Computed values

LaAuO3 [Ama2] by r²SCAN0 => calculated direct gap E_g,dir 4.439 eV
Cd3SbCl3 [Pm] by HSE => calculated bandgap 1.32 eV
Au4Bi3Sb [I4/mmm] by DFT-LDA => calculated bandgap 0.00 eV
ordered Mg0.25Cd0.75Te [P-4m2] by vdW-DF-cx => calculated direct gap E_g,dir 1.150 eV